Calculated properties

At the HSE06 on r2SCAN geometries level, InGaZnO₄ (space group R3m) doped with 1.4×10²¹ cm⁻³ Nb on 11.1% of the In sites (periodically doped crystal, Ga and Zn segregated by layer, neutral dopants in a Cs configuration, cell held at the pristine r2SCAN size and shape, no spin-orbit interaction) (remark: not checked against measurements; another form is close in energy, and other methods may prefer it) shows a mean energy of the lowest minority-spin Nb d level in the conduction band (above the valence band edge) of 5.03 eV, a bottom of the lowest minority-spin Nb d level in the conduction band (above the valence band edge) of 4.94 eV, a top of the lowest minority-spin Nb d level in the conduction band (above the valence band edge) of 5.12 eV, a filling of the lowest minority-spin Nb d level in the conduction band of 0.0 % and a share on Nb of the lowest minority-spin Nb d level in the conduction band of 71 %.